Simulation summary

At the PBEsol0 level, H1 Si3 in P-3m1 (+2% biaxial strain in the (0001) plane, other dimensions held) shows a calculated smallest direct gap of 2.500 eV. According to DFT (PBE), a 2D form of Re1 S1 Te1 has a density of states within about 0.2 eV of the Fermi level of 0.741 states/eV per atom.